manganese hafnium antimonide (MnHfSb₂) [P3̄m1], (101̄0) facet, 3.4 Å film
functional: BLYP
WF: 4.09 eV

YbGa2Al2 [I4/mmm], (100) surface, 6.2 Å film
functional: PBEsol
WF: 4.29 eV

titanium manganese antimonide (TiMnSb) [P4/nmm], (0 0 1) facet, 18.1 Å film
functional: r2SCAN
WF: 3.55 eV

Zr3NbBi, (001) film, about 11 Å thick (on the ordered crystal's own axes), with Sn for the outermost Bi
functional: HSE06
WF: 4.42 eV

niobium selenide (Nb₂Se), slab model of the (100) surface, about 14 Å thick, with V for the outermost Nb
functional: HSE06
WF: 3.94 eV

Co-Ni compound Co₄Ni [C2/m], (1 0 0) facet, 3.5 Å film
functional: MS-PBEl
WF: 4.43 eV

Mo-Pt compound MoPt [P4/mmm], (1 0 1) facet, 4.5 Å film
functional: BEEF-vdW
WF: 5.24 eV

Hf-Ti-In compound Hf₃TiIn [Cmcm], (0 0 1) facet, 4.4 Å film
functional: r²SCAN+SOC
WF: 3.78 eV

Ti₃CN₂ [P4/nmm], (1 0 0) facet, 9.0 Å film
functional: HSE06
WF: 3.24 eV

AgCu2GaS4 [Pmn21], (010) surface, 12.7 Å film
functional: HSE06
WF: 5.89 eV

Ni-Ag-Cu-Al compound NiAgCu₄Al₂ [R3m], (112̄0) facet, 10.3 Å film
functional: SG4
WF: 4.67 eV

Cu3Nb2O8 [P-1], (001) surface, 5.8 Å film
functional: PBEsol
remark: not the ground state; doubtful
WF: 6.28 eV